Computed values

Formula & Space group & Case & experiment & Method & Result \\
\hline
KScTe2 & I4/mcm & - & - & r2SCAN meta-GGA & cell volume per atom 36 Å³/atom \\
Ra5Ag10HfGe4S20 & #23 & - & - & r2SCAN meta-GGA & mass density 5.47 g cm⁻³; energy relative to competing phases 13 meV/atom; E_coh per atom 3.90 eV/atom \\
Si7B5C7 & #8 & - & - & r2SCAN meta-GGA & cell volume per atom 10 Å³/atom \\
ScWC2 (10-14) surface & #166 & - & - & r2SCAN meta-GGA & surface formation energy 1.3 J m⁻² \\
BaCaFe2O5 & P4/mmm & - & - & r²SCAN+U & formation enthalpy -2.4 eV/atom \\
SrZnO2 & #62 & gap: HSE06, wavelength: 589, thickness: 500 & - & r²SCAN with independent particles and HSE06's gap, at 589 nm & sub-direct-gap refractive index n(589 nm) 1.94; birefringence at 589 nm (if below the direct band gap) 0.038 \\
Sr2C3 & C2/m & (010) surface, sites: 1 & - & the study of adsorption in the RPA (on RPBE's orbitals and r²SCAN's structures) & RPA adsorption energy of O -0.39 eV; RPA adsorption energy of S -1.65 eV; E_ads(O) − E_ads(S) (RPA) 1.26 eV \\
Sr2Si5N8 & #62 & - & - & r2SCAN meta-GGA & shear modulus G 103 GPa; Young's modulus E 256 GPa \\
Pd4Sb7P & #146 & - & - & r2SCAN meta-GGA & cell volume per atom 22 Å³/atom \\
ZrGeAs & P4/nmm & - & - & r2SCAN meta-GGA & B_0 118 GPa \\
Ni3InGeS2 & R-3m & - & - & r2SCAN meta-GGA & shear modulus G 45 GPa; Young's modulus E 116 GPa \\
CuSi2O5 & #14 & - & - & r²SCAN+U+rVV10 & formation enthalpy -2.5 eV/atom \\
HfRh & Pmma & - & HfRh (phase not stated): band gap = 0 eV (a metal, no gap) & r2SCAN meta-GGA & calculated band-gap energy 0.0 eV \\
LiZn2BO4 & Pc & - & - & r2SCAN meta-GGA & formation enthalpy -2.1 eV/atom \\
BeSe & #12 & - & BeSe (F-43m): band gap = 4.2 eV & r²SCANh & calculated band-gap energy 0.6 eV \\
CuPd2WTe4 & #111 & - & - & r²SCAN+rVV10 & calculated band-gap energy 0.0 eV \\
LiHg2Cd8MoS12 & #1 & - & - & r²SCAN+rVV10 & cell volume per atom 24 Å³/atom \\
KAgV2F12 & #148 & - & - & HSE06 hybrid DFT & calculated E_g (direct) 3.16 eV \\
Mg17Sb4Te11 (352) surface & #44 & - & - & r²SCAN+rVV10 & surface formation energy 0.5 J m⁻² \\
BaSr2La3Te6 & P4/mmm & - & - & r²SCAN+rVV10 & cell volume per atom 36 Å³/atom \\
Bi3Mg2Br4 & #143 & - & - & r²SCAN+rVV10 & formation enthalpy -1.1 eV/atom \\
Tl3BiSe3 & #160 & - & - & r2SCAN meta-GGA & shear modulus G 7 GPa; Young's modulus E 18 GPa \\
SrS2 & #205 & - & - & r²SCAN+rVV10 & cell volume per atom 28 Å³/atom \\
Sr5O2(AsO3)(AsO4) & #1 & ion: Mn2+ & - & r²SCAN+U, scaled to measurement & Mn²⁺ emission energy (r2SCAN+U) 1.96 eV \\